First-principles data

Within rev-vdW-DF2, an ordered monolayer of the sulfonic acid C12H26O3S (R-SO3H → RSO3* + ½ H2, R = dodecyl) on clean Ni(111) single-crystal surface (3.85 molecules per square nanometre, with 1 in the computational cell) (remark: this kind of calculation missed its lab check; such changes were mostly too negative) is found to have a change in work function after coating (Δφ) of -0.39 eV. Within optB88-vdW on rev-vdW-DF2 geometries, an ordered monolayer of the carboxylic acid C13H26O2 (R-COOH → RCOO* + ½ H2, R = dodecyl) on clean Nb(110) single-crystal surface (5.21 molecules per square nanometre, with 2 in the computational cell) (remark: this kind of calculation missed its lab check; such changes were mostly too negative; noisy by about 0.05 eV; a carboxylate has bent over, and binds through its carbon too) is found to have a change in work function after coating (Δφ) of -1.07 eV. Within r²SCAN+rVV10 on rev-vdW-DF2 geometries, an ordered monolayer of the phosphonic acid C11H25O4P (R-PO(OH)2 → RPO3H* + ½ H2, R = 11-hydroxyundecyl) on clean Ta(110) single-crystal surface (3.72 molecules per square nanometre, with 2 in the computational cell) (remark: this kind of calculation missed its lab check; such changes were mostly too negative) is found to have a change in work function after coating (Δφ) of -2.53 eV. An ordered monolayer of the carboxylic acid C12H24O3 (R-COOH → RCOO* + ½ H2, R = 11-hydroxyundecyl) on clean W(110) single-crystal surface (4.72 molecules per square nanometre, with 1 in the computational cell) was studied in BEEF-vdW on rev-vdW-DF2 geometries (remark: this kind of calculation missed its lab check; such changes were mostly too negative; a carboxylate has bent over, and binds through its carbon too), where its change in work function after coating (Δφ) equals -0.49 eV. Within rev-vdW-DF2, an ordered monolayer of the phosphonic acid C12H27O3P (R-PO(OH)2 → RPO3* + H2, R = dodecyl) on clean Ir(111) single-crystal surface (3.93 molecules per square nanometre, with 1 in the computational cell) (remark: this kind of calculation missed its lab check; such changes were mostly too negative) is found to have a change in work function after coating (Δφ) of -1.72 eV. Within BEEF-vdW on rev-vdW-DF2 geometries, an ordered monolayer of the carboxylic acid C8H8O2 (R-COOH → RCOO* + ½ H2, R = benzyl) on clean Rh(111) single-crystal surface (3.22 molecules per square nanometre, with 1 in the computational cell) (remark: this kind of calculation missed its lab check; such changes were mostly too negative) is found to have a change in work function after coating (Δφ) of -1.02 eV. Within r²SCAN+rVV10 on rev-vdW-DF2 geometries, an ordered monolayer of the thiol C11H25NS (R-SH → RS* + ½ H2, R = 11-aminoundecyl) on bare TiN(100) (3.2 molecules per nm², 2 per cell) (remark: this kind of calculation missed its lab check; such changes were mostly too negative) is found to have a change in work function after coating (Δφ) of 0.02 eV. Within BEEF-vdW on rev-vdW-DF2 geometries, an ordered monolayer of the phosphonic acid C4H11O3P (R-PO(OH)2 → RPO3H* + H*, R = butyl, H* on a surface anion) on uncovered (110) surface of TiO2 with the rutile structure (5.23 molecules per square nanometre, with 2 in the computational cell) (remark: this kind of calculation missed its lab check; sensitive to the slab's thickness; such changes were mostly too negative; not every molecule is bonded to the surface; protons moved, so the layer isn't quite the equation's product) is found to have a coating-induced vacuum level shift without band bending of -1.59 eV. Within r²SCAN+rVV10 on rev-vdW-DF2 geometries, an ordered monolayer of the sulfonic acid C18H38O3S (R-SO3H → RSO3* + H*, R = octadecyl, H* on a surface anion) on bare rutile SnO2(110) (2.33 molecules per nm², 1 per cell) (remark: this kind of calculation missed its lab check; sensitive to the slab's thickness; such changes were mostly too negative) is found to have a coating-induced vacuum level shift without band bending of -1.22 eV. Within rev-vdW-DF2, an ordered monolayer of the carboxylic acid C9H18O2 (R-COOH → RCOO* + H*, R = octyl, H* on a surface anion) on bare (10-10) surface of AlN (3.24 molecules per square nanometre, with 1 in the computational cell) (remark: this kind of calculation missed its lab check; such changes were mostly too negative) is found to have a coating-induced vacuum level shift without band bending of -1.55 eV. Within optB88-vdW on rev-vdW-DF2 geometries, an ordered monolayer of the sulfonic acid C4H10O3S (R-SO3H → RSO3* + H*, R = butyl, H* on a surface anion) on bare wurtzite ZnO(10-10) (2.98 molecules per nm², 1 per cell) (remark: this kind of calculation missed its lab check; such changes were mostly too negative) is found to have a coating-induced vacuum level shift without band bending of 0.28 eV. Within r²SCAN+rVV10 on rev-vdW-DF2 geometries, an ordered monolayer of the phosphonic acid C2H7O3P (R-PO(OH)2 → RPO3H* + ½ H2, R = ethyl) on bare Au(111) (3.43 molecules per nm², 1 per cell) (remark: this kind of calculation missed its lab check; such changes were mostly too negative; without the herringbone reconstruction) is found to have a change in work function after coating (Δφ) of -0.72 eV. Within optB88-vdW on rev-vdW-DF2 geometries, an ordered monolayer of the carboxylic acid C9H18O2 (R-COOH → RCOO* + ½ H2, R = octyl) on bare Pt(111) (5 molecules per nm², 1 per cell) (remark: this kind of calculation missed its lab check; such changes were mostly too negative; noisy by about 0.05 eV) is found to have a change in work function after coating (Δφ) of -2.14 eV. Within rev-vdW-DF2, an ordered monolayer of the thiol C4H10S (R-SH → RS* + ½ H2, R = butyl) on bare θ-TaN(0001), ending in Ta (3.84 molecules per square nanometre, with 2 in the computational cell) (remark: this kind of calculation missed its lab check; such changes were mostly too negative) is found to have a change in work function after coating (Δφ) of -1.91 eV. An ordered monolayer of the sulfonic acid C6H6O3S (R-SO3H → RSO3* + H*, R = phenyl, H* on a surface anion) on bare β-Ga2O3(010) (1.46 molecules per nm², 1 per cell) was studied in optB88-vdW on rev-vdW-DF2 geometries (remark: this kind of calculation missed its lab check; such changes were mostly too negative), where its coating-induced vacuum level shift without band bending equals -0.76 eV. Within r²SCAN+rVV10 on rev-vdW-DF2 geometries, an ordered monolayer of the aminosilane C15H36N2Si (O-H* + R-SiMe2(NMe2) → O-SiMe2R* + HNMe2, R = 11-aminoundecyl) on α-Al2O3(0001) hydroxylated to 15.3 bridge-bonded OH per nm² (3.41 molecules per square nanometre, with 2 in the computational cell) (remark: this kind of calculation missed its lab check; such changes were mostly too negative) is found to have a coating-induced vacuum level shift without band bending of 0.67 eV. An ordered monolayer of the silanetriol C11H27NO3Si (O-H* + R-Si(OH)3 → O-Si(OH)2R* + H2O, R = 11-aminoundecyl) on α-quartz SiO2(0001) with a surface concentration of geminal silanols of 9.7 × 10¹⁴ cm⁻² (4.87 molecules per square nanometre, with 1 in the computational cell) was studied in optB88-vdW on rev-vdW-DF2 geometries (remark: this kind of calculation missed its lab check; such changes were mostly too negative; the silanes aren't cross-linked; includes a rearrangement of the surface), where its coating-induced vacuum level shift without band bending equals -1.99 eV. An ordered monolayer of the sulfonic acid C10H5F17O3S (R-SO3H → RSO3* + H*, R = 1H,1H,2H,2H-perfluorodecyl, H* on a surface anion) on clean hexagonal La2O3(0001) (3.74 molecules per square nanometre, with 2 in the computational cell) was studied in optB88-vdW on rev-vdW-DF2 geometries (remark: this kind of calculation missed its lab check; such changes were mostly too negative; includes a rearrangement of the surface), where its coating-induced vacuum level shift without band bending equals 1.14 eV. Within optB88-vdW on rev-vdW-DF2 geometries, an ordered monolayer of the carboxylic acid C12H24O2 (R-COOH → RCOO* + ½ H2, R = undecyl) on bare (110) surface of RuAl (3.19 molecules per square nanometre, with 2 in the computational cell) (remark: this kind of calculation missed its lab check; r2SCAN+rVV10's magnetism here may be an artefact; such changes were mostly too negative; noisy by about 0.05 eV) is found to have a change in work function after coating (Δφ) of -1.13 eV. Within BEEF-vdW on rev-vdW-DF2 geometries, an ordered monolayer of the thiol C12H26S (R-SH → RS* + ½ H2, R = dodecyl) on bare (100) surface of TiC (5.36 molecules per square nanometre, with 1 in the computational cell) (remark: this kind of calculation missed its lab check; such changes were mostly too negative) is found to have a change in work function after coating (Δφ) of -2.00 eV.